N_O in amorphous In-Ga-Zn-O (In:Ga:Zn = 4:2:3), O site, bond lengths before defect formation: 1.85 Å to Ga, 1.87 Å to Zn, 2.14 Å to In, ε$_F$ at CBM, vs. ½N$_2$ and ½O$_2$ by HSE06 (remark: a learned potential made the glass; not checked against measurements, and a related check on crystals missed; a single hole may be bound too weakly; one site in one model) => E$_{form}$, charge state 0 4.64 eV